DFT results

MoW2Cs6O12 (space group #70); HSE; calculated band gap E_g: 6.06 eV
tetragonal Mo2B; r²SCAN; calculated density: 9.24 g/cm³; energy relative to competing phases: 24 meV per atom; cohesive energy per atom: 6.14 eV/atom; N(E_F): 0.66 per eV per atom; vs measured: density = 9.3 g/cm³